Simulation summary

HfAl in Cmcm, #63, Hf excess of 0.2 at.%; RPBE + transition-state theory with r2SCAN vibrations (remark: the same calculation in r2SCAN missed its lab check on diffusion in compounds; a lower path may exist); local Arrhenius slope −kB ∂ln D/∂(1/T) at 300 °C for net-transport, non-tracer D of whole formula units along b 5.05 eV; log10 of the mass-transport (not tracer) diffusion coefficient of whole formula units in cm²/s at 100 °C along the b axis -66.8; log10 of the mass-transport (not tracer) diffusion coefficient of whole formula units in cm²/s at 300 °C along the b axis -43.0; log10 of the mass-transport (not tracer) diffusion coefficient of whole formula units in cm²/s at 400 °C along the b axis -36.4
Ni2Si in Pnma, #62, Ni excess of 0.2 at.%; PBEsol + transition-state theory with r2SCAN vibrations (remark: the same calculation in r2SCAN missed its lab check on diffusion in compounds; a lower path may exist); local Arrhenius slope −kB ∂ln D/∂(1/T) at 300 °C for net-transport, non-tracer D of whole formula units along b 2.22 eV; log10 of the mass-transport (not tracer) diffusion coefficient of whole formula units in cm²/s at 100 °C along the b axis -31.7; log10 of the mass-transport (not tracer) diffusion coefficient of whole formula units in cm²/s at 300 °C along the b axis -21.2; log10 of the mass-transport (not tracer) diffusion coefficient of whole formula units in cm²/s at 400 °C along the b axis -18.3
Hf2Si in I4/mcm, #140, Hf excess of 0.2 at.%; r2SCAN + transition-state theory with r2SCAN vibrations (remark: this method missed its lab check on diffusion in compounds; a lower path may exist); activation energy for net-transport (non-tracer) diffusion of whole formula units in the basal plane at 300 °C 6.73 eV; log10[Df.u. (cm² s⁻¹)] for net mass transport, not tracer diffusion, at 100 °C, ⊥ c -91.0; log10[Df.u. (cm² s⁻¹)] for net mass transport, not tracer diffusion, at 300 °C, ⊥ c -59.3; log10[Df.u. (cm² s⁻¹)] for net mass transport, not tracer diffusion, at 400 °C, ⊥ c -50.5; pre-exponential factor of the net-transport (non-tracer) diffusion coefficient of whole formula units in the basal plane 0.9 cm²/s; activation volume of the effective mass-transport diffusion coefficient of complete formula units, non-tracer, ⊥ c 0.71 atomic volumes
Al3Ni in Pnma, #62, stoichiometric compound; RPBE + transition-state theory with r2SCAN vibrations (remark: the same calculation in r2SCAN missed its lab check on diffusion in compounds; leaves out a mechanism that could be faster; a lower path may exist); Ea of the formula-unit net-transport diffusivity (not tracer) at 300 °C, ∥ c 2.33 eV; log10 Dc of whole formula units (Dc in cm²/s, net transport along c, not tracer) at 100 °C -31.6; log10 Dc of whole formula units (Dc in cm²/s, net transport along c, not tracer) at 300 °C -20.6; log10 Dc of whole formula units (Dc in cm²/s, net transport along c, not tracer) at 400 °C -17.6
Ru2Al3 in I4/mmm, 0.2 at.% excess Al; RPBE + transition-state theory with r2SCAN vibrations (remark: the same calculation in r2SCAN missed its lab check on diffusion in compounds; a lower path may exist; uses lower magnetic states in which it wasn't relaxed); Ea of the formula-unit net-transport diffusivity (not tracer) at 300 °C, ∥ c 4.55 eV; log10 Dc of whole formula units (Dc in cm²/s, net transport along c, not tracer) at 100 °C -60.9; log10 Dc of whole formula units (Dc in cm²/s, net transport along c, not tracer) at 300 °C -39.4; log10 Dc of whole formula units (Dc in cm²/s, net transport along c, not tracer) at 400 °C -33.5
ScSi in Cmcm, #63, Si excess of 0.2 at.%; PBEsol + transition-state theory with r2SCAN vibrations (remark: the same calculation in r2SCAN missed its lab check on diffusion in compounds; a lower path may exist); local Arrhenius slope −kB ∂ln D/∂(1/T) at 300 °C for net-transport, non-tracer D of whole formula units along b 3.67 eV; log10 of the mass-transport (not tracer) diffusion coefficient of whole formula units in cm²/s at 100 °C along the b axis -50.6; log10 of the mass-transport (not tracer) diffusion coefficient of whole formula units in cm²/s at 300 °C along the b axis -33.4; log10 of the mass-transport (not tracer) diffusion coefficient of whole formula units in cm²/s at 400 °C along the b axis -28.6
TaSi2 in P6_222, #180, Si excess of 0.2 at.%; PBEsol + transition-state theory with r2SCAN vibrations (remark: the same calculation in r2SCAN missed its lab check on diffusion in compounds; a lower path may exist); activation energy for net-transport (non-tracer) diffusion of whole formula units in the basal plane at 300 °C 5.02 eV; log10[Df.u. (cm² s⁻¹)] for net mass transport, not tracer diffusion, at 100 °C, ⊥ c -69.8; log10[Df.u. (cm² s⁻¹)] for net mass transport, not tracer diffusion, at 300 °C, ⊥ c -46.3; log10[Df.u. (cm² s⁻¹)] for net mass transport, not tracer diffusion, at 400 °C, ⊥ c -39.7
LuSi in Cmcm, 0.2 at.% excess Lu; RPBE + transition-state theory with r2SCAN vibrations (remark: the same calculation in r2SCAN missed its lab check on diffusion in compounds; a lower path may exist); Ea of the formula-unit net-transport diffusivity (not tracer) at 300 °C, ∥ c 2.05 eV; log10 Dc of whole formula units (Dc in cm²/s, net transport along c, not tracer) at 100 °C -31.9; log10 Dc of whole formula units (Dc in cm²/s, net transport along c, not tracer) at 300 °C -22.1; log10 Dc of whole formula units (Dc in cm²/s, net transport along c, not tracer) at 400 °C -19.5
Ru2Si in Pnma, #62, Ru excess of 0.2 at.%; r2SCAN + transition-state theory with r2SCAN vibrations (remark: this method missed its lab check on diffusion in compounds; a lower path may exist); Ea of the formula-unit net-transport diffusivity (not tracer) at 300 °C, ∥ a 4.64 eV; log10 of the mass-transport (not tracer) diffusion coefficient of whole formula units in cm²/s at 100 °C along the a axis -59.4; log10 of the mass-transport (not tracer) diffusion coefficient of whole formula units in cm²/s at 300 °C along the a axis -38.1; log10 of the mass-transport (not tracer) diffusion coefficient of whole formula units in cm²/s at 400 °C along the a axis -32.0; pre-exponential D0 of the net-transport diffusivity of entire formula units in the a direction (not a tracer diffusivity) 500 cm²/s; activation volume for net-transport (non-tracer) diffusion of whole formula units along the a axis 0.53 atomic volumes
Pd2Si in P-62m, stoichiometric crystal; PBEsol + transition-state theory with r2SCAN vibrations (remark: the same calculation in r2SCAN missed its lab check on diffusion in compounds; the crystal distorts easily, so it may depend on the cell; a lower path may exist); Ea of the formula-unit net-transport diffusivity (not tracer) at 300 °C, ∥ c 2.01 eV
IrSi in Pnma, #62, Ir excess of 0.2 at.%; PBEsol + transition-state theory with r2SCAN vibrations (remark: the same calculation in r2SCAN missed its lab check on diffusion in compounds; the perfect crystal would probably distort at 0 K; a lower path may exist; the crystal distorts easily, so it may depend on the cell; may not be converged with the cell's size); Ea of the formula-unit net-transport diffusivity (not tracer) at 300 °C, ∥ c 2.70 eV; log10 Dc of whole formula units (Dc in cm²/s, net transport along c, not tracer) at 100 °C -41.6; log10 Dc of whole formula units (Dc in cm²/s, net transport along c, not tracer) at 300 °C -29.0; log10 Dc of whole formula units (Dc in cm²/s, net transport along c, not tracer) at 400 °C -25.4
Cu3Al in Pmmn, #59, off-stoichiometric with 0.2 at% extra Cu, axes chosen so that a < b; RPBE + transition-state theory with r2SCAN vibrations (remark: the same calculation in r2SCAN missed its lab check on diffusion in compounds; leaves out a mechanism that could be faster; a lower path may exist); Ea of the formula-unit net-transport diffusivity (not tracer) at 300 °C, ∥ c 2.18 eV; log10 Dc of whole formula units (Dc in cm²/s, net transport along c, not tracer) at 100 °C -27.7; log10 Dc of whole formula units (Dc in cm²/s, net transport along c, not tracer) at 300 °C -18.1; log10 Dc of whole formula units (Dc in cm²/s, net transport along c, not tracer) at 400 °C -15.4
PdAl in P2_13, #198, Al excess of 0.2 at.%; r2SCAN + transition-state theory with r2SCAN vibrations (remark: this method missed its lab check on diffusion in compounds); activation energy for net-transport (non-tracer) diffusion of whole formula units at 300 °C 3.08 eV; common logarithm of the net-transport formula-unit diffusivity (not a tracer diffusivity) in cm²/s at 100 °C -42.4; common logarithm of the net-transport formula-unit diffusivity (not a tracer diffusivity) in cm²/s at 300 °C -27.9; common logarithm of the net-transport formula-unit diffusivity (not a tracer diffusivity) in cm²/s at 400 °C -23.9; frequency factor D0 for net diffusion of complete formula units, not tracer diffusion 0.1 cm²/s; activation volume for net-transport (non-tracer) diffusion of whole formula units 0.49 atomic volumes
Mo3Si in Pm-3n, stoichiometric crystal; PBEsol + transition-state theory with r2SCAN vibrations (remark: the same calculation in r2SCAN missed its lab check on diffusion in compounds; a lower path may exist); activation energy for net-transport (non-tracer) diffusion of whole formula units at 300 °C 5.47 eV; common logarithm of the net-transport formula-unit diffusivity (not a tracer diffusivity) in cm²/s at 100 °C -72.6; common logarithm of the net-transport formula-unit diffusivity (not a tracer diffusivity) in cm²/s at 300 °C -46.8; common logarithm of the net-transport formula-unit diffusivity (not a tracer diffusivity) in cm²/s at 400 °C -39.7
Zr4Al3 in P6/mmm, #191, Zr excess of 0.2 at.%; RPBE + transition-state theory with r2SCAN vibrations (remark: the same calculation in r2SCAN missed its lab check on diffusion in compounds; leaves out a mechanism that could be faster; a lower path may exist); Ea of the formula-unit net-transport diffusivity (not tracer) at 300 °C, ∥ c 5.78 eV; log10 Dc of whole formula units (Dc in cm²/s, net transport along c, not tracer) at 100 °C -73.7; log10 Dc of whole formula units (Dc in cm²/s, net transport along c, not tracer) at 300 °C -46.5; log10 Dc of whole formula units (Dc in cm²/s, net transport along c, not tracer) at 400 °C -38.9
NbSi2 in P6_222, #180, stoichiometric compound; RPBE + transition-state theory with r2SCAN vibrations (remark: the same calculation in r2SCAN missed its lab check on diffusion in compounds; a lower path may exist); Ea of the formula-unit net-transport diffusivity (not tracer) at 300 °C, ∥ c 5.64 eV; log10 Dc of whole formula units (Dc in cm²/s, net transport along c, not tracer) at 100 °C -75.4; log10 Dc of whole formula units (Dc in cm²/s, net transport along c, not tracer) at 300 °C -48.9; log10 Dc of whole formula units (Dc in cm²/s, net transport along c, not tracer) at 400 °C -41.5
HfSi in Pnma, #62, Si excess of 0.2 at.%; RPBE + transition-state theory with r2SCAN vibrations (remark: the same calculation in r2SCAN missed its lab check on diffusion in compounds; a lower path may exist); local Arrhenius slope −kB ∂ln D/∂(1/T) at 300 °C for net-transport, non-tracer D of whole formula units along b 3.82 eV; log10 of the mass-transport (not tracer) diffusion coefficient of whole formula units in cm²/s at 100 °C along the b axis -54.0; log10 of the mass-transport (not tracer) diffusion coefficient of whole formula units in cm²/s at 300 °C along the b axis -36.3; log10 of the mass-transport (not tracer) diffusion coefficient of whole formula units in cm²/s at 400 °C along the b axis -31.2